| Crystal | Functional | Remark | Result |
|---|---|---|---|
| 4H-SiC, doped with 10^17.7 cm⁻³ Al, grown at 2200 °C with anion share 1 and 10^−2.5 bar of hydrogen, annealed at 1950 °C | VASP (PBEsol with hybrid band edges) | hydrogen from H2 or its compound with the anion, whichever gives it the lower chemical potential | log₁₀ of the valence-band hole concentration in cm⁻³ 15.64; decimal logarithm of the compensation charge density in cm⁻³ 15.04; log10 of the solid solubility limit in atoms/cm³ 20.36; chemical-potential supersaturation -1.90 eV |
| silicon containing 10^20 gallium atoms per cm³ and grown at 900 °C | Our DFT code (r2SCAN) | - | log₁₀ of the valence-band hole concentration in cm⁻³ 20.00; decimal logarithm of the compensation charge density in cm⁻³ 12.02; chemical-potential supersaturation -0.0435 eV |
| CuI–20% CuBr solid solution with 10^16.5 cm⁻³ Se doping, grown at 350 °C (anion share 0.55) | HSE (33% exact exchange) defect energies with mass action | - | log₁₀ of the valence-band hole concentration in cm⁻³ 18.91; decimal logarithm of the compensation charge density in cm⁻³ 14.88; log10 of the solid solubility limit in atoms/cm³ 18.11; chemical-potential supersaturation -0.200 eV |
| germanium containing 10^20.22 gallium atoms per cm³ and grown at 800 °C | VASP (PBEsol with hybrid band edges) | - | log₁₀ of the valence-band hole concentration in cm⁻³ 20.22; decimal logarithm of the compensation charge density in cm⁻³ 13.79; chemical-potential supersaturation -0.255 eV |